Computed values

When trigonal SiO₂(10-10) with a CsO(011) overlayer is calculated with r2SCAN+rVV10, the ideal work of separation (W_sep) is 0.730 J/m2, the shortest interatomic distance across the interface is 2.62 Å and the dipole-induced potential shift at the interface is -5.51 eV. When P41212 SiO2(001) on Fm-3m HfO2(110), fit 3 is calculated with r2SCAN+rVV10, the ideal work of separation (W_sep) is 2.69 J/m2, the shortest interatomic distance across the interface is 1.62 Å and the dipole-induced potential shift at the interface is 3.56 eV. We ran r2SCAN+rVV10 on TlInS₂(0001) with a hexagonal Co(0001) overlayer (remark: this method failed a lab check: work of separation) and found that its ideal work of separation (W_sep) is 0.766 J/m2. When K₃Sb(0001) with a MoSe₂(0001) overlayer is calculated with r2SCAN+rVV10, the ideal work of separation (W_sep) is 0.382 J/m2, the shortest interatomic distance across the interface is 3.15 Å and the dipole-induced potential shift at the interface is 1.95 eV.